First-principles data

| Formula | Space group | System | Functional | Result |
|---|---|---|---|---|
| orthorhombic ZnHgCd2Se3S | Pmm2, orthorhombic | - | HSE06 | softest optical mode frequency at q = 0 (negative if unstable) 29.10 cm^-1 |
| tetragonal Al5P2AsN2 | I-4m2, tetragonal | 3 GPa | r2SCAN | static dielectric constant 11.1 |